Computed values

bare Mo(110), surface Mo atom (bonded to 10 Mo, and to C and Si of the adsorbate; 0.2 Å above the adsorbate-free surface's top heavy atom) beside reacted SiMe2(NMe2)2 (split into C5H15N2Si (on Mo) and CH3 (on Mo)), coverage 0.89 per nm² / PBEsol ΔSCF on r2SCAN+rVV10 geometries (remark: its lab check passed, but had no case like this; other products may be lower) / Mo 3d5/2 binding energy (referenced to the Fermi level, calibrated to one measured line) 227.76 eV / Mo 3d5/2 CLS relative to the substrate component -0.14 eV